First-principles data

Q: What does r2SCAN+rVV10//rev-vdW-DF2 give for (CH3)2NNH2* dissociation into N(CH3)2* and NH2* on Ru(0001) with 9.8 preadsorbed NH per nm² (1.02 nm² cell) (remark: the same calculation in rev-vdW-DF2 missed its lab check on clean surfaces' barriers; the layer rearranges into a higher form than its reference, and a lower one may exist; any barrier to entering the layer is left out)?
A: The E$_{a}$,app (from the gas-phase reactant) is -0.13 eV.

Q: What does rev-vdW-DF2 give for the reaction Rh(hfac)(CO)2* → Rh(CF3C(O)CC(CF3)O)(CO)2* + H* on Rh(111) precovered with 23.5 B per nm² (1.57 nm² cell, hfac: hexafluoroacetylacetonate) (remark: this method missed its lab check on clean surfaces' barriers; the layer has a lower arrangement that the search missed; the barrier may be too high, as the path starts above the reactants' lowest state; the surface itself rearranges; the layer rearranges into a higher form than its reference, and a lower one may exist; the search may have missed a lower arrangement of the layer; only an estimate, as no saddle converged)?
A: The E$_{a}$,app (from the gas-phase reactant) is -1.40 eV and the E$_{TS}$(covered) − E$_{TS}$(clean), both relative to the gas phase is 0.62 eV.

Q: What does r2SCAN+rVV10//rev-vdW-DF2 give for N$_{2}$H$_{4}$* dissociation to 2 NH$_{2}$* on Mo(110) with 2.3 ethylcyclopentadienyl (EtCp) per nm² (1.75 nm² cell) (remark: the same calculation in rev-vdW-DF2 missed its lab check on clean surfaces' barriers; any barrier to entering the layer is left out)?
A: The E$_{a}$,app (from the gas-phase reactant) is -0.78 eV.

Q: What does RPBE//rev-vdW-DF2 give for the decomposition of CH$_{3}$CH$_{2}$OH* into CH$_{2}$CH$_{2}$OH* and H* over Ir(111) with MeCp preadsorbed at 1.9 × 10¹⁴ cm⁻² (1.61 nm² cell) (remark: any barrier to entering the layer is left out)?
A: The E$_{a}$,app (from the gas-phase reactant) is 1.53 eV.